When neutral interstitial Te in PtSeTe (P3̄m1, trigonal) (24-atom cell) is calculated with r2SCAN+rVV10, the DOS near EF (about ±0.4 eV) is 0.325 states/eV per atom. We ran v2-sregTM on CuSbSe(100) surface (Pmn2₁, orthorhombic) (5.7 Å film) and found that its DOS near EF (about ±0.2 eV) is 0.222 states/eV per atom. When the (110) surface of CaLa4Ag5 (P4/mmm) (7.8 Å film) is calculated with PBEsol, the vacuum work function is 3.0 eV. When a Pd-for-Au substitution in NiAu₂ intermetallic (I4/mmm, tetragonal) (1 in 18) is calculated with r²SCAN, the cell parameter a is 2.874 Å, the c is 10.99 Å, the average nearest-neighbor distance at the 12-coordinate dopant site is 2.792 Å and the relative change in volume per atom is -0.055 %. We ran BEEF-vdW on the (100) surface of FePtPdNi (I-4m2) (7.6 Å film) and found that its vacuum work function is 5.1 eV. We ran r2SCAN+SOC on a neutral vacancy on the Bi sublattice (site 1 of 3) in RhAu₂Bi₄ intermetallic (C2/m, monoclinic) (28-atom cell, from the pure elements) (remark: doubtful: it includes the strain energy of another functional's geometry) and found that its defect formation enthalpy ΔHf is 1.3 eV. When Ru₂Co₃Ni₂ intermetallic (Cm, monoclinic) is calculated with PBEsol+DMFT, the largest persistent d-electron local moment in the paramagnet is 0.680 Bohr magnetons and the largest equal-time local magnetic moment of any d shell is 1.595 Bohr magnetons. When Ba₈Sr₆Ir intermetallic (R3̄, rhombohedral) is calculated with PBEsol, the DOS near EF (about ±0.4 eV) is 1.308 states/eV per atom.